DFT-HSE06 gives tetragonal NiAs₂O₆ in No. 136 a net magnetic moment μ of 0.0 μB/atom.
DFT-r2SCAN predicts that orthorhombic Zr₅Ge₃ in No. 62 has a net magnetic moment μ of 0.0 μB/atom.
r2SCAN+rVV10 predicts that rhombohedral Ca₃Be₂As₂S₂ in No. 166 has a net magnetic moment μ of 0.0 μB/atom.
DFT-r2SCAN predicts that triclinic Yb₂ScTaO₆ in No. 2 has a net magnetic moment μ of 0.0 μB/atom.
r2SCAN+U gives rhombohedral Li₃CuMo₂O₈ in No. 146 a net magnetic moment μ of 0.0 μB/atom.
DFT-r2SCAN gives orthorhombic YIrZn in No. 63 a net magnetic moment μ of 0.0 μB/atom.
r2SCAN+rVV10 gives trigonal As₂S₉ in No. 150 a net magnetic moment μ of 0.0 μB/atom.
DFT-r2SCAN gives tetragonal Mn₄RuSiB₂ in No. 140 a net magnetic moment μ of 1.4 μB/atom.